| Crystal | Case | Theory | Remark | Result |
|---|---|---|---|---|
| aqueous-phase reaction of H₃PO₄ with SiH(OH)₂–OSiH₃ (hydrogen silsesquioxane cluster model) that breaks the Si–O bond | +3 explicit H2O, 1 M etchant, associative route, 2nd alternative to the lowest route found | ωB97M-V/SMD//B3LYP-D4 | this method missed its lab check | Gibbs free energy barrier at 25 °C (largest rise from the reactants or any preceding minimum) 78.4 kJ mol⁻¹ |
| the aqueous cleavage of the Si-N bond of Si(OH)3-N(SiH3)2 (a cluster model of silicon nitride) by HF2⁻ with NH4⁺ | 3 further explicit waters, etchant at 1 mol/L, its parts already together, associative path | ωB97M-V/SMD//B3LYP-D4 | this method missed its lab check; ωB97M-V's Si-N barriers are far below those from measured etch rates | Gibbs free energy barrier at 25 °C (largest rise from the reactants or any preceding minimum) 62.6 kJ mol⁻¹; log10(k_Eyring/s⁻¹) per bond at 25 °C with 1 mol/L pre-associated etchant 1.8 |
| aqueous cleavage of the Si-Cl bond of Si(OSiH3)2(OH)-Cl (a cluster model of SiO2 with leftover Cl) by F⁻ | 3 additional explicit H₂O, etchant at 1 mol L⁻¹, associative reaction path | DLPNO-CCSD(T)/CBS//B3LYP-D4 plus ωB97M-V/SMD solvation | this method missed its lab check | Gibbs free energy barrier at 25 °C (largest rise from the reactants or any preceding minimum) 32.2 kJ mol⁻¹; log10 of the per-bond transition state theory rate in s⁻¹ at 25 °C in 1 M etchant 7.2 |
| Si-Si bond scission by HF₂⁻(aq) at the SiH₂-SiH₂ unit of cyclo-SiH₂(SiH₂)₄ (a molecular model of a-Si) | 3 additional explicit H₂O, etchant at 1 mol L⁻¹, associative reaction path | ωB97M-V/C-PCM//B3LYP-D4 | this method missed its lab check; rough, as its top isn't a saddle | Gibbs free energy barrier at 25 °C (largest rise from the reactants or any preceding minimum) 79.2 kJ mol⁻¹; log10 of the per-bond transition state theory rate in s⁻¹ at 25 °C in 1 M etchant -1.1 |
| Si–H oxidation in Si(SiH₃)₂(OH)–H (Si cluster model) by CH3CO3H(aq) | explicit solvation by 3 extra waters, 1 molar etchant, oxidation in more than one elementary step | LC-ωPBE-D3(BJ)/SMD//B3LYP-D4 | this method missed its lab check | Gibbs free energy barrier at 25 °C (largest rise from the reactants or any preceding minimum) 113.4 kJ mol⁻¹; log10 of the per-bond transition state theory rate in s⁻¹ at 25 °C in 1 M etchant -7.1 |
| aqueous-phase reaction of HF₂⁻ with SiHF₂-SiH₃ (Si cluster model) that breaks the Si-Si bond | 3 additional explicit H₂O, etchant at 1 mol L⁻¹, associative reaction path | LC-ωPBE-D3(BJ)/SMD//B3LYP-D4 | this method missed its lab check | Gibbs free energy barrier at 25 °C (largest rise from the reactants or any preceding minimum) 81.6 kJ mol⁻¹; log10 of the per-bond transition state theory rate in s⁻¹ at 25 °C in 1 M etchant -1.5 |
| aqueous-phase hydrolysis of the Si-O linkage by water in the Si(OSiH₃)₂(OH)-OSiH₃ cluster representing SiO₂ | in neat water with 3 additional explicit waters, associative route | ωB97M-V/C-PCM//B3LYP-D4 | this method missed its lab check | Gibbs free energy barrier at 25 °C (largest rise from the reactants or any preceding minimum) 89.0 kJ mol⁻¹; log10 of the Eyring rate constant per bond (s⁻¹) in pure water at 25 °C -2.8 |
| Si–O bond-breaking reaction of the SiO₂ model cluster Si(OH)₃-OSiH₃ with HF and AcOH in water | reactants plus 3 explicit H2O, preformed etchant complex conc. 1 M, associative mechanism, alt. to lowest path found | r2SCAN-D4/SMD//B3LYP-D4 | this method missed its lab check | Gibbs free energy barrier at 25 °C (largest rise from the reactants or any preceding minimum) 39.1 kJ mol⁻¹ |
| neutral hydrolysis of the Si–O bond of the borosilicate glass model cluster SiF₃–OB(OH)₂ in water | in neat water with 3 additional explicit waters, associative route | ωB97M-V/SMD//B3LYP-D4 | this method missed its lab check | Gibbs free energy barrier at 25 °C (largest rise from the reactants or any preceding minimum) 28.6 kJ mol⁻¹; log10 of the Eyring rate constant per bond (s⁻¹) in pure water at 25 °C 7.8 |
| HF-assisted hydrolysis of the Si–N bond in the silicon nitride cluster model SiF₃-NHSiH₃ in aqueous solution | 3 additional explicit H₂O, etchant at 1 mol L⁻¹, associative reaction path | LC-ωPBE-D3(BJ)/SMD//B3LYP-D4 | this method missed its lab check; another path, with a much lower barrier, may be taken instead; rough, as its top isn't a saddle; ωB97M-V's Si-N barriers are far below those from measured etch rates | Gibbs free energy barrier at 25 °C (largest rise from the reactants or any preceding minimum) 30.8 kJ mol⁻¹; log10 of the per-bond transition state theory rate in s⁻¹ at 25 °C in 1 M etchant 7.4 |
| aqueous cleavage of the Si-O bond of Si(OH)3-OCH3 (a cluster model of deposited SiO2) by HF | extra explicit waters: 3, etchant: 1 M, mechanism: associative, path: alternative to the lowest found | LC-ωPBE-D3(BJ)/SMD//B3LYP-D4 | this method missed its lab check | Gibbs free energy barrier at 25 °C (largest rise from the reactants or any preceding minimum) 81.1 kJ mol⁻¹ |
| breaking of the Si-O bond in a cluster model of SiO₂, Si(OH)F₂-OSiH₃, on reaction with HF₂⁻ in the aqueous phase | 3 additional explicit H₂O, etchant at 1 mol L⁻¹, associative reaction path | r2SCAN-D4/SMD//B3LYP-D4 | this method missed its lab check | Gibbs free energy barrier at 25 °C (largest rise from the reactants or any preceding minimum) 29.3 kJ mol⁻¹; log10 of the per-bond transition state theory rate in s⁻¹ at 25 °C in 1 M etchant 7.7 |
| acid hydrolysis of the Ga–As bond in the GaAs cluster model GaCl₂(H₂O)-AsH₂ by aqueous H₃O⁺ | 3 extra explicit H2O, [etchant] = 1 M, hydrolysis pathway | ωB97M-V/SMD//B3LYP-D4 | this method missed its lab check; the metal has fewer neighbors than in many solids, so may react far more easily than its film; the metal may hold too few waters; ωB97M-V's barriers on metals are below measured ones | Gibbs free energy barrier at 25 °C (largest rise from the reactants or any preceding minimum) 66.6 kJ mol⁻¹; log10 of the per-bond transition state theory rate in s⁻¹ at 25 °C in 1 M etchant 1.1 |
| Si-C bond breaking in the Si(OH)₂F-CH₂SiH₃ model cluster for SiC or SiCO (etch species: HF₂⁻, solvent: water) | 3 additional explicit H₂O, etchant at 1 mol L⁻¹, associative reaction path | DLPNO-CCSD(T)/CBS//B3LYP-D4 plus ωB97M-V/SMD solvation | this method missed its lab check | Gibbs free energy barrier at 25 °C (largest rise from the reactants or any preceding minimum) 142.0 kJ mol⁻¹; log10 of the per-bond transition state theory rate in s⁻¹ at 25 °C in 1 M etchant -12.1 |
| Si-O bond-breaking step in the hydrolysis of Hf silicate by liquid water (cluster model Si(OH)₃-OHf(OH)₃) | +3 explicit H2O, pure H2O, associative, not the lowest path found | ωB97M-V/SMD//B3LYP-D4 | this method missed its lab check; the metal has fewer neighbors than in many solids, so may react far more easily than its film; the metal may hold too few waters; forms with a further bridge, which can be much lower, were left out | Gibbs free energy barrier at 25 °C (largest rise from the reactants or any preceding minimum) 84.9 kJ mol⁻¹ |
| B–O hydrolysis assisted by H₃PO₄(aq) in borosilicate glass modeled as the B(OH)F–OSi(OH)₃ cluster | 3 additional explicit H₂O, etchant at 1 mol L⁻¹, associative reaction path | LC-ωPBE-D3(BJ)/SMD//B3LYP-D4 | this method missed its lab check | ΔG‡ at 25 °C (maximum rise in G from the reactants or any prior on- or off-path minimum) 62.4 kJ mol⁻¹; log10 of the per-bond transition state theory rate in s⁻¹ at 25 °C in 1 M etchant 1.9 |
| aqueous cleavage of the Ge-H bond of GeH(GeH3)2-H (a cluster model of germanium) by water (helped by NH3) | microsolvated by 3 additional H2O, c(etchant) = 1 mol/L, direct path without an adduct | ωB97M-V/SMD//B3LYP-D4 | this method missed its lab check; ωB97M-V's barriers for Ge and SiGe are far above those from measured etch rates | Gibbs free energy barrier at 25 °C (largest rise from the reactants or any preceding minimum) 149.1 kJ mol⁻¹; log10 of the per-bond transition state theory rate in s⁻¹ at 25 °C in 1 M etchant -13.3; log_10 of the per-bond second-order Eyring rate constant (M⁻¹ s⁻¹) at 25 °C in the dilute limit -13.3 |
| cleavage of the Sc–O bond by aqueous F⁻ in the Sc(OH)₂(H₂O)-OSc(OH)₂(H₂O) cluster model of Sc₂O₃ | +3 explicit H₂O, c(etchant) = 1 mol/L, metal first coordinates the entering group, alternative to the most favorable path found | r2SCAN-D4/SMD//B3LYP-D4 | this method missed its lab check; the metal has fewer neighbors than in many solids, so may react far more easily than its film; the metal may hold too few waters; ωB97M-V's barriers on metals are below measured ones; forms with a further bridge, which can be much lower, were left out | Gibbs free energy barrier at 25 °C (largest rise from the reactants or any preceding minimum) 46.6 kJ mol⁻¹ |
| oxidation of the Si–Sn bond in the SiGeSn cluster model SiH₂(OH)-SnH₃ by H₂O₂ in aqueous solution | explicit solvation by 3 extra waters, 1 molar etchant, oxidation in more than one elementary step | LC-ωPBE-D3(BJ)/SMD//B3LYP-D4 | this method missed its lab check; a lower path may exist | Gibbs free energy barrier at 25 °C (largest rise from the reactants or any preceding minimum) 110.3 kJ mol⁻¹; log10 of the per-bond transition state theory rate in s⁻¹ at 25 °C in 1 M etchant -6.5 |
| aqueous-phase silicon–oxygen bond scission by HF in silicon oxynitride modeled as the Si(NH₂)₃-OSiH₃ cluster | extra explicit waters: 3, etchant: 1 M, mechanism: associative, path: alternative to the lowest found | LC-ωPBE-D3(BJ)/SMD//B3LYP-D4 | this method missed its lab check | Gibbs free energy barrier at 25 °C (largest rise from the reactants or any preceding minimum) 74.4 kJ mol⁻¹ |
| aqueous-phase Ta–N bond scission by F⁻ in the model cluster TaO(OH)₂-NHTaO(OH)₂ for the oxidised surface of tantalum nitride | 3 additional explicit waters, etchant concentration 1 mol/L, via initial coordination of the entering group to the metal | LC-ωPBE-D3(BJ)/SMD//B3LYP-D4 | this method missed its lab check; the metal has fewer neighbors than in many solids, so may react far more easily than its film; the metal may hold too few waters; ωB97M-V's barriers on metals are below measured ones; forms with a further bridge, which can be much lower, were left out | Gibbs free energy barrier at 25 °C (largest rise from the reactants or any preceding minimum) 53.7 kJ mol⁻¹; log10 of the per-bond transition state theory rate in s⁻¹ at 25 °C in 1 M etchant 3.4 |
| splitting of the silicon model compound Si(OH)₃-SiH₂OH at the Si-Si bond by the F⁻ anion in water | 3 additional explicit H₂O, etchant at 1 mol L⁻¹, associative reaction path | PBE0-D3(BJ)/SMD//B3LYP-D4 | this method missed its lab check; a lower path may exist | Gibbs free energy barrier at 25 °C (largest rise from the reactants or any preceding minimum) 61.7 kJ mol⁻¹; log10 of the per-bond transition state theory rate in s⁻¹ at 25 °C in 1 M etchant 2.0 |
| the aqueous cleavage of the Ge-O bond of Ge(OH)3-OSiH3 (a cluster model of SiGe's oxide) by acid hydrolysis with H3O⁺ | 3 further explicit waters, etchant at 1 mol/L, an alternative to the lowest path found, associative path | PBE0-D3(BJ)/SMD//B3LYP-D4 | this method missed its lab check; probably too high, as the hydronium must stay beside the bond | Gibbs free energy barrier at 25 °C (largest rise from the reactants or any preceding minimum) 65.8 kJ mol⁻¹ |
| aqueous-phase hydrolysis of the Si-Ge linkage by water in the SiH₂(GeH₃)-GeH₃ cluster representing SiGe | microsolvated by 3 additional waters, in pure water, direct adduct-free channel, not the lowest channel located | ωB97M-V/C-PCM//B3LYP-D4 | this method missed its lab check; rough, as a constrained structure stands in for a saddle; ωB97M-V's barriers for Ge and SiGe are far above those from measured etch rates | Gibbs free energy barrier at 25 °C (largest rise from the reactants or any preceding minimum) 136.4 kJ mol⁻¹ |
| Si cluster model SiH(SiH₃)₂-H undergoing Si-H oxidation by aqueous HO₂⁻ | explicit solvation by 3 extra waters, 1 molar etchant, oxidation in more than one elementary step | r2SCAN-D4/SMD//B3LYP-D4 | this method missed its lab check | Gibbs free energy barrier at 25 °C (largest rise from the reactants or any preceding minimum) 38.6 kJ mol⁻¹; log10 of the per-bond transition state theory rate in s⁻¹ at 25 °C in 1 M etchant 6.0 |
| HCl-assisted H₂O₂ oxidation of the Si-Si bond of the Si model cluster SiH₂(SiH₃)-SiH₃ in aqueous solution | 3 additional explicit water molecules, 1 M preassociated etchant, single-step oxidation | LC-ωPBE-D3(BJ)/SMD//B3LYP-D4 | this method missed its lab check | Gibbs free energy barrier at 25 °C (largest rise from the reactants or any preceding minimum) 165.1 kJ mol⁻¹; log10(k_Eyring/s⁻¹) per bond at 25 °C with 1 mol/L pre-associated etchant -16.1 |
| wet-chemical oxidation of the Si-H bond in a SiH₂(GeH₃)-H cluster representing SiGe by aqueous HO₂⁻ | explicit solvation by 3 extra waters, 1 molar etchant, oxidation in more than one elementary step | ωB97M-V/SMD//B3LYP-D4 | this method missed its lab check; probably too high, as this functional overestimates saddles with a long O-O bond | Gibbs free energy barrier at 25 °C (largest rise from the reactants or any preceding minimum) 85.1 kJ mol⁻¹; log10 of the per-bond transition state theory rate in s⁻¹ at 25 °C in 1 M etchant -2.1; log_10 of the per-bond second-order Eyring rate constant (M⁻¹ s⁻¹) at 25 °C in the dilute limit -2.1 |
| the aqueous cleavage of the Si-O bond of SiF3-OSiH3 (a cluster model of SiO2) by HF | 3 further explicit waters, etchant at 1 mol/L, associative path | LC-ωPBE-D3(BJ)/SMD//B3LYP-D4 | this method missed its lab check | Gibbs free energy barrier at 25 °C (largest rise from the reactants or any preceding minimum) 37.8 kJ mol⁻¹; log10 of the per-bond transition state theory rate in s⁻¹ at 25 °C in 1 M etchant 6.2 |
| the aqueous cleavage of the Si-F bond of SiF3-F by NH3 | 3 further explicit waters, etchant at 1 mol/L, associative path | r2SCAN-D4/SMD//B3LYP-D4 | this method missed its lab check | Gibbs free energy barrier at 25 °C (largest rise from the reactants or any preceding minimum) 73.8 kJ mol⁻¹; log10 of the per-bond transition state theory rate in s⁻¹ at 25 °C in 1 M etchant -0.1 |
| the aqueous cleavage of the Ge-Si bond of Ge(SiH3)(OH)2-SiH3 (a cluster model of SiGe) by water (helped by NH3) | 3 further explicit waters, etchant at 1 mol/L, associative path | r2SCAN-D4/SMD//B3LYP-D4 | this method missed its lab check; ωB97M-V's barriers for Ge and SiGe are far above those from measured etch rates | Gibbs free energy barrier at 25 °C (largest rise from the reactants or any preceding minimum) 100.9 kJ mol⁻¹; log10 of the per-bond transition state theory rate in s⁻¹ at 25 °C in 1 M etchant -4.9 |
| acid hydrolysis of the Si–N bond in the SiCN cluster model Si(NH₂)₃-N(CH₃)SiH₃ by aqueous H₃O⁺ | +3 explicit H2O, 1 M etchant, associative route, 2nd alternative to the lowest route found | PBE0-D3(BJ)/SMD//B3LYP-D4 | this method missed its lab check; ωB97M-V's Si-N barriers are far below those from measured etch rates | Gibbs free energy barrier at 25 °C (largest rise from the reactants or any preceding minimum) 64.0 kJ mol⁻¹ |
| Si-O bond-breaking step in wet etching of low-k SiCOH (modeled by the Si(OSiH₃)₂(CH₃)-OSiH₃ cluster) by HCl in water | 3 more waters included explicitly, 1 mol dm⁻³ etchant with its components already associated, proceeds directly with no adduct | PBE0-D3(BJ)/SMD//B3LYP-D4 | this method missed its lab check | Gibbs free energy barrier at 25 °C (largest rise from the reactants or any preceding minimum) 98.3 kJ mol⁻¹; log10(k_Eyring/s⁻¹) per bond at 25 °C with 1 mol/L pre-associated etchant -4.4 |